4H-silicon carbide (space group P6_3mc), F–F complex (F_i–F_i), 4H polytype, charge -1, spin 1/2, about Cs symmetry, nucleus: Si with 4 C at 1.85 to 1.89 Å, 4.36 Å from the atom with the most spin, mean of 2 alike
functional: HSE06
remark: this charge is never the stable one; the isotropic part lacks core polarization
²⁹Si a_iso: -17.6 MHz
anisotropic ²⁹Si hyperfine constant b (A∥ = a + 2b): -2.16 MHz

diamond cubic silicon, Ga–Fe complex (Ga_Si–Fe_i), charge 0, spin 3/2, about C3v symmetry, nucleus: Si with 4 Si at 2.34 to 2.36 Å, 4.79 Å from the atom with the most spin, mean of 3 alike
functional: PBEsol on HSE06 geometries
remark: the isotropic part lacks core polarization
²⁹Si a_iso: 2.35 MHz
anisotropic ²⁹Si hyperfine constant b (A∥ = a + 2b): -0.65 MHz